{"formula": "monoclinic C6Cl2F4", "sg": "No. 12", "xc": "r²SCAN+rVV10", "magnetic moment [μB per atom]": 0.0}
{"formula": "tetragonal RaSrSF2", "sg": "No. 129", "xc": "r²SCAN+rVV10", "volume [Å³ per atom]": 22}
{"formula": "Li2MnN2", "sg": "P-3m1", "xc": "r²SCAN+rVV10", "E_f [eV atom⁻¹]": -0.7}
{"formula": "trigonal Re3MnC", "sg": "No. 156", "xc": "DFT (r2SCAN)", "computed electronic band gap [eV]": 0.0}
{"formula": "tetragonal MgSiSe3", "sg": "No. 122", "xc": "r²SCAN+rVV10", "magnetic moment [μB per atom]": 0.0}
{"formula": "Sr4HgCdSn2", "sg": "P4/mmm", "xc": "DFT (r2SCAN)", "computed electronic band gap [eV]": 0.0}
{"formula": "LaB2N3", "sg": "Cm", "xc": "DFT (r2SCAN)", "ρ [g/cc]": 4.65, "formation energy ΔEcp relative to the most competing phases [meV per atom]": 63, "cohesive energy per atom [eV atom⁻¹]": 6.55}
{"formula": "orthorhombic Sr4FeO5", "sg": "No. 63", "xc": "r²SCAN+rVV10", "volume [Å³ per atom]": 16}
{"formula": "tetragonal MgFeF6", "sg": "No. 139", "xc": "r²SCAN+U", "maximum on-site magnetic moment [Bohr magnetons]": 3.31, "magnetization [T]": 0.42, "lowest energy among non-FM spin configurations, referenced to FM [meV per magnetic atom]": 3.7}
{"formula": "monoclinic Y2WO6", "sg": "No. 15", "xc": "DFT (PBE)", "magnetic moment [μB per atom]": 0.0}
{"formula": "trigonal K4SmRhZn2", "sg": "No. 164", "xc": "the learned potential PET-OMat, at its own relaxed structure and not DFT's", "V0 (MLIP-relaxed structure) [Å³ per atom]": 43.12, "formation energy ΔEf with structures relaxed and evaluated by a machine-learned interatomic potential [eV atom⁻¹]": -0.188, "MLIP energy above competing phases (MLIP-relaxed structures) [meV per atom]": 89}
{"formula": "cubic ScGa3N4", "sg": "No. 221", "xc": "DFT (r2SCAN)", "E_f [eV atom⁻¹]": -0.6}
{"formula": "BeCoSiO4", "sg": "I212121", "xc": "DFT (r2SCAN)", "volume [Å³ per atom]": 10}
{"formula": "rhombohedral FeVF6", "sg": "No. 148", "xc": "r²SCAN+U", "maximum on-site magnetic moment [Bohr magnetons]": 4.08, "magnetization [T]": 0.35, "lowest energy among non-FM spin configurations, referenced to FM [meV per magnetic atom]": -58}
{"formula": "orthorhombic BaIrIn2", "sg": "No. 63", "case": "no spin", "xc": "DFT (r2SCAN)", "computed electronic band gap [eV]": 0.0}
{"formula": "monoclinic Ag2AuSbTe3", "sg": "No. 9", "xc": "hybrid DFT (HSE06)", "computed electronic band gap [eV]": 0.9}
{"formula": "orthorhombic YMoIBr5", "sg": "No. 22", "xc": "DFT (r2SCAN)", "remark": "the magnetic order is undecided", "maximum on-site magnetic moment [Bohr magnetons]": 2.22, "magnetization [T]": 0.10, "lowest energy among non-FM spin configurations, referenced to FM [meV per magnetic atom]": 0.0}
{"formula": "LiLuO2", "sg": "P21/c", "xc": "DFT (r2SCAN)", "ρ [g/cc]": 8.49, "formation energy ΔEcp relative to the most competing phases [meV per atom]": 41, "cohesive energy per atom [eV atom⁻¹]": 6.00}
{"formula": "orthorhombic Li2Pt3S4", "sg": "No. 71", "xc": "r²SCAN+rVV10", "E_f [eV atom⁻¹]": -0.7}
{"formula": "trigonal Al3BO6", "sg": "No. 157", "xc": "DFT (r2SCAN)", "magnetic moment [μB per atom]": 0.0}
{"formula": "monoclinic FeRuBr6", "sg": "No. 12", "xc": "PBE+U", "volume [Å³ per atom]": 36}
{"formula": "tetragonal LiInSn2", "sg": "No. 138", "xc": "DFT (r2SCAN)", "E_f [eV atom⁻¹]": -0.1}
{"formula": "rhombohedral NiCoO3", "sg": "No. 148", "xc": "r²SCAN+rVV10", "volume [Å³ per atom]": 9}
{"formula": "orthorhombic Mg3CdS4", "sg": "No. 65", "xc": "DD-r²SCANH with spin-orbit coupling", "DD-r2SCANH minimum direct gap minus fundamental gap [eV]": 0.07}
{"formula": "rhombohedral GaCrF6", "sg": "No. 148", "xc": "DFT (r2SCAN)", "volume [Å³ per atom]": 12}
{"formula": "monoclinic Hf(SeO3)2", "sg": "No. 14", "xc": "hybrid DFT (HSE06)", "computed electronic band gap [eV]": 5.7}
{"formula": "NaLi2BN2", "sg": "P42/mnm", "xc": "DFT (PBE)", "E_f [eV atom⁻¹]": -0.7}
{"formula": "monoclinic Cs6Cd2O5", "sg": "No. 12", "xc": "r²SCAN+rVV10", "E_f [eV atom⁻¹]": -1.3}
{"formula": "hexagonal Hf9S", "sg": "No. 187", "case": "compare: mixture", "xc": "RPBE", "RPBE band gap [eV]": 0.00}
{"formula": "monoclinic CrTh2VS6", "sg": "No. 11", "xc": "DFT (r2SCAN)", "volume [Å³ per atom]": 21}
{"formula": "tetragonal BaMgSi", "sg": "No. 109", "xc": "DFT (r2SCAN)", "magnetic moment [μB per atom]": 0.0}
{"formula": "BaZrSe3", "sg": "Pnma", "xc": "DFT (r2SCAN)", "ρ [g/cc]": 5.42, "formation energy ΔEcp relative to the most competing phases [meV per atom]": 22, "cohesive energy per atom [eV atom⁻¹]": 4.99}